DFT results

According to DFT (r2SCAN), the Y-Ga-Sn compound Y₅Ga₂Sn (I4/mcm, no. 140) has a Curie Weiss temperature of 24 K.